Calculated properties

Compound & Symmetry & Functional & Remark & Result \\
\hline
CoLa2CaO6 & P21/c, #14 & r²SCAN+U & the magnetic order is undecided & largest site-resolved magnetic moment 1.03 Bohr magnetons; μ_0M_s 0.09 T; FM stabilisation energy against the most favourable competing order 0.0 meV per magnetic atom \\
Sc2HfN3 & Immm & DFT-r2SCAN & - & enthalpy of formation -2.2 eV/atom \\